First-principles data

gaseous TaO(NH2)2, name: diamidooxotantalum
functional: ωB97M-V//ωB97X-D3(BJ)
Ta 5d contribution to the orbital from which the electron is removed in vertical ionisation: 63 %
Ta 6s contribution to the orbital from which the electron is removed in vertical ionisation: 33 %
RMS radius of the orbital vacated by vertical ionization: 1.5 angstrom

gaseous Ta(O)H, name: hydridooxotantalum
functional: ωB97M-V//ωB97X-D3(BJ)
remark: a ground state's spin is unsure
Ta 5d contribution to the orbital from which the electron is removed in vertical ionisation: 95 %
fraction of the vertically ionized orbital outside the occupied free-atom shells: 4 %
RMS radius of the orbital vacated by vertical ionization: 1.3 angstrom

gaseous TaF3(NH2), name: amidotrifluorotantalum
functional: ωB97M-V//ωB97X-D3(BJ)
Ta 5d contribution to the orbital from which the electron is removed in vertical ionisation: 67 %
Ta 6s contribution to the orbital from which the electron is removed in vertical ionisation: 14 %
F 2p contribution to the orbital from which the electron is removed in vertical ionisation: 10 %
fraction of the vertically ionized orbital outside the occupied free-atom shells: 5 %
RMS radius of the orbital vacated by vertical ionization: 1.4 angstrom

gaseous TaEtCl2, name: dichloro(ethyl)tantalum
functional: ωB97M-V//ωB97X-D3(BJ)
remark: a ground state's spin is unsure
Ta 5d contribution to the orbital from which the electron is removed in vertical ionisation: 88 %
Cl 3p contribution to the orbital from which the electron is removed in vertical ionisation: 4 %
RMS radius of the orbital vacated by vertical ionization: 1.4 angstrom